First-principles data

r2SCAN predicts that Ag2As3Se6 in C2/m has a mean ε2 over 800–2500 nm (interband only, no Drude term) of 8.2.